Simulation summary

compound & case & functional & remark & range of initial-state C 1s core-level shifts among like atoms (max − min) [eV] \\
\hline
a-HfO₂ (6.7 OH/nm²) & C atom (bonded to O and Co; one of 3 alike) of intact adsorbed Co(CO)3(NO), surface coverage 0.84 nm⁻² & r2SCAN on r2SCAN+rVV10 geometries & one small patch, and a learned potential made the glass & 0.16 \\